First-principles data

DFT (PBEsol) gives gadolinium-doped ZrO₂, antipolar orthorhombic phase (Pbca), 18.8% of cation sites doped, 4.69% of oxygen sites vacant as compensation (zero stress, one Zr₂₆Gd₆O₆₁ special quasirandom structure (SQS)) (remark: not checked against measurements; the polar phase is strongly distorted; a more distorted form of the stress-free polar phase is lower; the antipolar phase is strongly distorted; a more distorted form of the stress-free antipolar phase is lower) an energy relative to the polar Pca21 phase of -11.7 meV per formula unit.

r²SCAN+rVV10 gives an inhibitor layer of (tert-butyl)(dimethylamino)dimethylsilane (bound by SiMe2(tBu)(NMe2) + H* → SiC6H15* + C2H7N) on amorphous HfO₂ with 6.7 OH/nm² (inhibitor coverage 0.8 nm⁻² (molecules), 1.19 nm² cell) (remark: one patch of a glass that a learned potential made; this layer may not form) a fraction of the surface covered by the molecules' van der Waals spheres of 0.33, a diameter of the widest opening of 8.2 Å and a mean height of the molecules' top atoms above the surface of 4.9 Å.

HISS gives O vacancy with added H near the amorphous HfO₂/amorphous InGa₃Zn₂O₈ interface (within non-crystalline InGa₃Zn₂O₈, 0.7 Å from interface no. 2) (remark: one site in one model; a lower structure may be missing; not checked against measurements) a binding energy (positive if bound) relative to a free H atom (Fermi level at the CBM of amorphous InGa3Zn2O8) of 2.54 eV.

ωB97M-V//ωB97X-D3(BJ) predicts that the gas-phase DEA channel ZnH(CH=CH2) + e⁻ → ZnH⁻ + C₂H₃ (remark: not checked against measurements) has a thermochemical threshold energy at 0 K of 2.64 eV.

DD-r²SCAN gives the carbon–vacancy pair (C_Si–V_Si) in Si (in the lowest-lying minimum on its diffusion path) (remark: a rival form or path lies close; the same calculation in r2SCAN missed its lab check) a lowest principal value of the elastic dipole (positive if it expands the crystal) (charge -1, Fermi level at the valence band top) of -35.4 eV, a middle principal value of the elastic dipole (positive if it expands the crystal) (charge -1, Fermi level at the valence band top) of -18.5 eV and a highest principal value of the elastic dipole (positive if it expands the crystal) (charge -1, Fermi level at the valence band top) of -4.5 eV.

r²SCAN molecular dynamics gives one impact of a neutral 25 eV Ar atom on bare Mo(110) (incident along the normal, on a line that passes 1.56 Å from Mo at the top and 1.68 Å from Mo at the top, slab at 0 K, depths below the host's highest atom, negative above it) (remark: one trajectory, not a mean) a gain in potential energy (at 1.2 fs) of -0.03 eV, a gain in potential energy (at 7.1 fs) of 0.04 eV, a gain in potential energy (at 13 fs) of 0.38 eV, a gain in potential energy (at 19 fs) of 1.52 eV, a gain in potential energy (at 25.3 fs) of 5.35 eV and a gain in potential energy (at 32.8 fs) of 14.13 eV.

PBE0-D3(BJ)//ωB97X-D3(BJ) gives the gas-phase dissociative ionization e⁻ + InCpCl2 → InCpCl⁺ (rearranged) + Cl + 2 e⁻ (remark: not checked against measurements) a thermochemical threshold energy at 0 K of 10.42 eV.

rev-vdW-DF2 gives the reaction CCH2CH2CCCHCHC* + O* → CCHCH2CCCHCHC* + OH* on Ru(0001) (remark: not checked against measurements) a reaction energy (each species adsorbed separately) of 0.59 eV.

r²SCAN-D4//ωB97X-D3(BJ) predicts that the gas-phase silylation Cu(acac)2 + SiH4 → Cu(SiH3)(acac) + Hacac (Hacac: acetylacetone (enol), acac: acetylacetonate) (remark: not checked against measurements) has a reaction enthalpy at 298 K of 120.4 kJ/mol.

DFT (r2SCAN) predicts that F at a vacancy trap on the Al sublattice of RuAl (space group Pm3̄m, no. 221) (2 Al and 2 Ru neighbouring F, after migration of one Ru from its own sublattice to that of Al) has a Bader charge of F of -0.93 e and a Bader volume of F of 10.3 Å³.

ωB97M-V//ωB97X-D3(BJ) predicts that the gas-phase ion-pair formation e⁻ + Et2O → CH3CH2OCH2CH2⁺ (rearranged) + H⁻ + e⁻ (parent molecule: diethyl ether) (remark: not checked against measurements) has a thermochemical threshold energy at 0 K of 9.29 eV.

r²SCAN+rVV10 predicts that the reaction La* + 3 F* + DME(g) → La vacancy + LaF3(DME)(g) (DME = 1,2-dimethoxyethane) at a top La atom (originally bonded to 9 F) on (0001) facet of LaF₃ (periodic surface cell, 1.33 nm² in area) (remark: not checked against measurements) has an overall reaction energy per atom removed of 4.80 eV.

ωB97M-V//r²SCAN+rVV10 gives the reaction Zr* + NbCl5(g) → [1 Nb in Zr's place, with 1 Cl adsorbed]* + ZrCl4(g) at a top Zr atom (originally bonded to 6 O) on bare m-ZrO₂(1̄11) surface (periodic surface cell, 1.33 nm² in area) (remark: not checked against measurements) a reaction energy of the conversion of -1.35 eV.

RPBE on r²SCAN+rVV10 geometries predicts that free-standing monolayer 1H-MoS₂ with one Nb_Mo substitutional defect and one adsorbed Ru atom (remark: the same calculation in r2SCAN+rVV10 missed its lab check) has a binding energy (at its deepest site, against the free atom, positive if bound) of 3.24 eV, an energy relative to the free atom (at the transition state for passing through) of 0.25 eV, an energy relative to an adatom on the pristine sheet (at its deepest site) of -0.98 eV and an energy relative to an adatom on the pristine sheet (at the transition state for passing through) of 2.51 eV.

B3LYP-D4/C-PCM gives the aqueous cleavage of the Si-H bond of Si(OSiH3)3-H (a cluster model of silicon's native oxide) by water (helped by H3PO4) (associative pathway, 3 additional explicit waters, etchant concentration 1 mol/L) (remark: this method missed its lab check) a Gibbs energy rise at 25 °C (between the two points that set ωB97M-V's barrier) of 121.5 kJ/mol.

r²SCAN molecular dynamics gives one impact of a neutral 25 eV Cl atom on adsorbate-free W(110) (normal incidence, impact parameters 0.87 Å to top-layer W and 0.84 Å to W at depth 2.1 Å, slab at 0 K, depth measured from the topmost host atom, positive inward) (remark: one trajectory, not a mean) a gain in potential energy (at 110.6 fs) of 7.26 eV and a gain in potential energy (at 278.6 fs) of 4.19 eV.